Computed values

Within r²SCAN+rVV10, a (0001)-oriented surface of Pd₈Rh₉Mn₄Mg₁₂Sr₂ in P3̄m1 is found to have a vacuum work function of 2.6 eV. AsON in I2₁2₁2₁ was studied in r²SCAN+rVV10, where its formation enthalpy equals -0.2 eV atom⁻¹. Within a learned potential, on a structure that the potential relaxed and DFT didn't, BaSr3Al8 in Pmm2 is found to have a V_MLIP (MLIP-relaxed geometry, not DFT-relaxed) of 27.17 Å3/atom, a ΔEf with both energy and relaxation from an ML potential instead of DFT of -0.250 eV atom⁻¹ and an energy relative to competing phases from a machine-learning potential, on a geometry optimized with the potential but not with DFT of 58 meV/atom. Within DFT (r2SCAN), Mn3Ga4 in C2/m is found to have a bulk modulus B of 78 GPa. Within DFT (r2SCAN), Ba₆In₂Al₁₀O₂₅ in C2 is found to have a net magnetization of 0.0 μB per atom. Within DFT (r2SCAN), a (101̄3)-oriented surface of pentavanadium octasulfide in P6₃/mmc is found to have a surface energy σ of 0.9 J m-2. TcVSi₄ in Cmmm was studied in DFT (r2SCAN), where its bulk modulus B equals 212 GPa. Within DFT (r2SCAN), a (001)-oriented surface of Al₂GaIr₄KGe in P4/nmm is found to have a surface energy σ of 0.1 J m-2.